Relaxed structures from a DFT study of Mg on Si's site next to interstitial F in SiC (P63mc); 4H polytype

They can include metastable forms, forms that only their symmetry keeps from distorting, and reference structures, such as a clean host or a free molecule. Many lattices were held, and may come from another functional. Learned potentials proposed many of the starting structures, and made any amorphous part.

A supercell with the defect (48 C, 1 F, 1 Mg and 47 Si atoms, charge +1, net moment 2 μB), relaxed in r2SCAN:
97
Lattice="9.2337 5.3311 0 -9.2337 5.3311 0 0 5.3311 10.0772" pbc="T T T"
Si -1.548 2.701 0.013
Si 1.549 2.696 0.011
Si -3.072 5.33 0.006
Si 3.073 5.326 0.007
F -0.05 11.064 0.848
C -1.53 2.658 1.909
C 1.53 2.657 1.907
C -6.161 5.333 1.878
C -3.078 5.326 1.893
C 0.001 5.331 1.891
C 3.081 5.326 1.893
C 6.165 5.332 1.882
C -4.617 7.992 1.881
C -1.537 8.001 1.889
C 1.539 7.999 1.887
C 4.619 7.992 1.882
C -0.004 10.69 2.26
Si -4.617 4.435 2.512
Si -1.538 4.447 2.526
Si 1.541 4.447 2.525
Si 4.62 4.435 2.513
Si -6.152 7.107 2.521
Si -3.079 7.104 2.513
Si 0.002 7.107 2.519
Si 3.082 7.105 2.513
Si 6.155 7.107 2.522
Si -1.589 9.745 2.586
Si 1.591 9.747 2.572
Si 0.002 1.857 2.671
C -1.539 4.446 4.422
C 1.544 4.446 4.422
C -6.148 7.104 4.41
C -3.075 7.108 4.405
C 0.003 7.109 4.418
C 3.08 7.108 4.404
C 6.154 7.104 4.411
C -4.605 9.767 4.4
C 1.549 9.78 4.442
C 4.61 9.767 4.399
C -1.546 9.777 4.45
C 0.003 12.479 4.511
Si -3.093 5.328 5.007
Si 0.002 5.331 5.04
Si 3.097 5.328 5.009
Si -4.61 7.996 5.032
Si -1.54 8.002 5.026
Si 1.544 8.004 5.024
Si 4.614 7.996 5.032
Si -3.084 10.665 5.049
Si 3.088 10.665 5.045
Si -7.667 8.005 5.054
Si 7.672 8.005 5.054
Si 0.002 10.673 5.072
C -4.609 7.994 6.923
C -1.54 8.024 6.897
C 1.544 8.026 6.895
C 4.613 7.994 6.923
C -6.117 10.647 6.883
C 6.122 10.646 6.883
C -3.078 10.661 6.927
C 0.002 10.662 6.947
C 3.082 10.66 6.925
C -1.573 13.309 6.914
C 1.577 13.309 6.915
C 0.004 5.322 6.974
Si -1.63 6.264 7.453
Si 1.639 6.267 7.459
Si 0.002 14.091 7.508
Si -6.143 8.883 7.552
Si -3.083 8.894 7.556
Si 0.002 8.885 7.555
Si 3.085 8.893 7.555
Si 6.146 8.883 7.553
Si -1.548 11.539 7.568
Si 1.552 11.538 7.569
Si -4.601 11.553 7.554
Si 4.605 11.552 7.552
Mg 0.009 5.317 9.202
C -1.83 6.382 9.3
C 1.826 6.379 9.304
C 0.001 13.961 9.347
C -6.154 8.886 9.445
C 6.155 8.885 9.445
C 4.588 11.55 9.448
C -4.579 11.551 9.448
C -3.087 8.898 9.452
C 0.001 8.878 9.453
C 3.092 8.897 9.452
C -1.551 11.526 9.459
C 1.557 11.521 9.46
Si -4.617 7.994 10.072
Si -6.109 10.655 10.069
Si 0.003 10.663 10.076
Si 6.111 10.65 10.074
Si -4.612 13.323 10.071
Si -1.542 13.311 10.069
Si 1.545 13.307 10.066

A supercell with the defect (48 C, 1 F, 1 Mg and 47 Si atoms, charge +1, net moment 2 μB), relaxed in HSE06:
97
Lattice="9.2337 5.3311 0 -9.2337 5.3311 0 0 5.3311 10.0772" pbc="T T T"
Si -1.549 2.707 0.017
Si 1.55 2.704 0.016
Si -3.071 5.327 0.006
Si 3.073 5.325 0.006
F -0.025 11.087 0.852
C -1.53 2.659 1.911
C 1.531 2.659 1.91
C -6.161 5.333 1.879
C -3.079 5.326 1.894
C 0.001 5.33 1.892
C 3.081 5.325 1.894
C 6.164 5.332 1.882
C -4.616 7.992 1.882
C -1.537 8 1.888
C 1.539 7.999 1.886
C 4.618 7.992 1.882
C -0.002 10.697 2.242
Si -4.617 4.435 2.513
Si -1.539 4.449 2.527
Si 1.541 4.448 2.527
Si 4.619 4.435 2.514
Si -6.151 7.107 2.522
Si -3.079 7.104 2.513
Si 0.002 7.107 2.519
Si 3.081 7.105 2.513
Si 6.154 7.107 2.523
Si -1.587 9.746 2.58
Si 1.589 9.748 2.572
Si 0.001 1.86 2.676
C -1.539 4.446 4.424
C 1.544 4.446 4.424
C -6.148 7.104 4.41
C -3.075 7.108 4.405
C 0.002 7.109 4.418
C 3.079 7.108 4.404
C 6.153 7.104 4.411
C -4.604 9.767 4.4
C -1.544 9.778 4.446
C 1.548 9.78 4.441
C 4.609 9.767 4.399
C 0.003 12.48 4.514
Si -3.094 5.328 5.007
Si 0.002 5.331 5.04
Si 3.098 5.328 5.008
Si -4.61 7.995 5.033
Si -1.54 8.003 5.024
Si 1.544 8.004 5.022
Si 4.614 7.995 5.032
Si -3.083 10.664 5.047
Si 3.087 10.665 5.045
Si -7.667 8.005 5.056
Si 7.671 8.005 5.055
Si 0.002 10.673 5.071
C -4.609 7.993 6.923
C -1.541 8.024 6.897
C 1.544 8.025 6.895
C 4.613 7.993 6.923
C -6.117 10.646 6.884
C 6.121 10.646 6.884
C -3.078 10.659 6.926
C 0.002 10.661 6.947
C 3.082 10.659 6.926
C -1.574 13.308 6.915
C 1.577 13.308 6.916
C 0.003 5.321 6.975
Si -1.629 6.262 7.447
Si 1.634 6.265 7.449
Si 0.002 14.087 7.512
Si -6.144 8.882 7.553
Si -3.083 8.893 7.555
Si 0.001 8.885 7.556
Si 3.085 8.893 7.555
Si 6.146 8.882 7.553
Si -1.548 11.539 7.569
Si 1.551 11.538 7.57
Si -4.601 11.552 7.553
Si 4.604 11.552 7.552
Mg 0.007 5.313 9.204
C -1.838 6.386 9.301
C 1.837 6.385 9.302
C 0.001 13.966 9.348
C -6.155 8.884 9.446
C 6.156 8.883 9.446
C 4.586 11.55 9.448
C -4.58 11.551 9.447
C -3.09 8.895 9.453
C 0.001 8.877 9.454
C 3.093 8.895 9.452
C -1.553 11.523 9.46
C 1.557 11.519 9.461
Si -6.101 10.65 10.072
Si 6.104 10.647 10.076
Si 0.002 10.663 10.075
Si -4.611 13.322 10.071
Si -1.539 13.307 10.065
Si 1.541 13.304 10.064
Si 4.615 13.323 10.072

A supercell with the defect (48 C, 1 F, 1 Mg and 47 Si atoms, charge +1, net moment 2 μB), relaxed in PBEsol:
97
Lattice="9.2337 5.3311 0 -9.2337 5.3311 0 0 5.3311 10.0772" pbc="T T T"
Si -1.544 2.693 0.008
Si 1.545 2.687 0.006
Si -3.072 5.333 0.009
Si 3.076 5.327 0.009
F -0.088 11.032 0.864
C -1.529 2.656 1.907
C 1.53 2.655 1.905
C -6.161 5.334 1.877
C -3.078 5.326 1.894
C 0.001 5.331 1.89
C 3.081 5.326 1.895
C 6.167 5.332 1.883
C -4.617 7.993 1.881
C -1.538 8.003 1.892
C 1.54 8 1.887
C 4.62 7.992 1.882
C -0.006 10.687 2.267
Si -4.618 4.436 2.51
Si -1.537 4.446 2.523
Si 1.541 4.445 2.523
Si 4.622 4.436 2.512
Si -6.152 7.107 2.52
Si -3.08 7.104 2.514
Si 0.002 7.107 2.519
Si 3.084 7.105 2.514
Si 6.156 7.107 2.522
Si -1.592 9.744 2.6
Si 1.592 9.749 2.575
Si 0.003 1.859 2.674
C -1.538 4.446 4.419
C 1.544 4.446 4.419
C -6.146 7.104 4.409
C -3.074 7.108 4.404
C 0.003 7.109 4.416
C 3.079 7.109 4.404
C 6.152 7.104 4.411
C -4.603 9.767 4.399
C 1.549 9.782 4.445
C 4.608 9.767 4.397
C -1.548 9.777 4.461
C 0.004 12.481 4.517
Si -3.093 5.327 5.003
Si 0.003 5.331 5.039
Si 3.097 5.328 5.006
Si -4.609 7.996 5.033
Si -1.539 8.001 5.027
Si 1.543 8.004 5.023
Si 4.613 7.996 5.033
Si 3.089 10.666 5.047
Si -7.664 8.007 5.051
Si 7.67 8.007 5.051
Si -3.086 10.666 5.053
Si 0.002 10.675 5.072
C -4.605 7.994 6.923
C -1.537 8.027 6.896
C 1.542 8.029 6.893
C 4.611 7.994 6.923
C -6.115 10.645 6.88
C 6.12 10.643 6.878
C -3.079 10.662 6.931
C 0.003 10.665 6.949
C 3.084 10.662 6.927
C -1.577 13.309 6.914
C 1.583 13.309 6.914
C 0.005 5.323 6.966
Si -1.633 6.266 7.455
Si 1.643 6.27 7.465
Si 0.003 14.096 7.49
Si -6.138 8.885 7.552
Si -3.079 8.893 7.557
Si 0.003 8.886 7.557
Si 3.083 8.893 7.557
Si 6.143 8.884 7.553
Si -1.547 11.541 7.568
Si 1.553 11.539 7.569
Si -4.603 11.553 7.557
Si 4.609 11.552 7.554
Mg 0.01 5.316 9.203
C -1.824 6.379 9.293
C 1.814 6.374 9.302
C 0.001 13.942 9.338
C -6.15 8.887 9.445
C 6.152 8.885 9.445
C -4.578 11.552 9.45
C 4.591 11.55 9.449
C -3.083 8.901 9.452
C 0.002 8.883 9.452
C 3.09 8.899 9.452
C -1.547 11.529 9.458
C 1.558 11.523 9.459
Si -4.613 7.995 10.072
Si -6.117 10.663 10.065
Si 0.004 10.664 10.076
Si 6.12 10.655 10.073
Si -4.616 13.323 10.071
Si -1.553 13.313 10.074
Si 1.555 13.306 10.07

A supercell with the defect (48 C, 1 F, 1 Mg and 47 Si atoms, charge +1, net moment 2 μB), relaxed in RPBE:
97
Lattice="9.2337 5.3311 0 -9.2337 5.3311 0 0 5.3311 10.0772" pbc="T T T"
Si -1.546 2.696 0.008
Si 1.547 2.689 0.006
Si -3.072 5.333 0.009
Si 3.076 5.327 0.009
F -0.085 11.025 0.861
C -1.529 2.656 1.907
C 1.53 2.655 1.904
C -6.162 5.334 1.877
C -3.078 5.327 1.894
C 0.001 5.331 1.89
C 3.081 5.326 1.895
C 6.168 5.332 1.884
C -4.617 7.993 1.881
C -1.537 8.004 1.891
C 1.54 8.001 1.887
C 4.619 7.992 1.882
C -0.005 10.684 2.28
Si -4.618 4.436 2.51
Si -1.538 4.446 2.523
Si 1.541 4.445 2.523
Si 4.622 4.436 2.513
Si -6.152 7.107 2.52
Si -3.08 7.105 2.514
Si 0.002 7.107 2.519
Si 3.083 7.105 2.514
Si 6.156 7.107 2.522
Si -1.593 9.743 2.602
Si 1.594 9.747 2.578
Si 0.003 1.859 2.673
C -1.538 4.446 4.419
C 1.544 4.446 4.419
C -6.146 7.104 4.409
C -3.074 7.108 4.404
C 0.003 7.11 4.416
C 3.079 7.109 4.404
C 6.152 7.104 4.41
C -4.604 9.767 4.399
C 1.55 9.781 4.448
C 4.608 9.767 4.397
C -1.549 9.777 4.463
C 0.003 12.481 4.517
Si -3.093 5.327 5.003
Si 0.003 5.331 5.037
Si 3.097 5.328 5.005
Si -4.609 7.996 5.033
Si -1.54 8.001 5.027
Si 1.544 8.004 5.023
Si 4.613 7.996 5.033
Si 3.089 10.666 5.048
Si -7.664 8.007 5.051
Si 7.67 8.007 5.05
Si -3.087 10.666 5.053
Si 0.002 10.674 5.074
C -4.606 7.994 6.923
C -1.537 8.027 6.896
C 1.542 8.029 6.893
C 4.611 7.994 6.923
C -6.114 10.645 6.88
C 6.12 10.643 6.879
C -3.079 10.662 6.931
C 3.084 10.662 6.928
C -1.577 13.309 6.913
C 1.583 13.309 6.914
C 0.005 5.322 6.964
C 0.003 10.665 6.95
Si -1.633 6.266 7.452
Si 1.643 6.27 7.462
Si 0.003 14.094 7.49
Si -6.139 8.885 7.552
Si -3.08 8.893 7.558
Si 0.002 8.886 7.557
Si 3.084 8.893 7.557
Si 6.143 8.884 7.553
Si -1.547 11.541 7.569
Si 1.553 11.539 7.569
Si -4.603 11.554 7.558
Si 4.609 11.553 7.554
Mg 0.011 5.315 9.193
C -1.827 6.38 9.293
C 1.817 6.375 9.301
C 0.001 13.943 9.338
C -6.151 8.888 9.444
C 6.153 8.886 9.445
C -4.578 11.552 9.45
C 4.59 11.551 9.449
C -3.084 8.902 9.453
C 0.002 8.882 9.452
C 3.09 8.9 9.452
C -1.548 11.529 9.459
C 1.557 11.523 9.46
Si -4.614 7.995 10.072
Si -6.116 10.662 10.065
Si 0.004 10.663 10.076
Si 6.118 10.654 10.073
Si -4.615 13.324 10.071
Si -1.552 13.312 10.073
Si 1.554 13.306 10.069
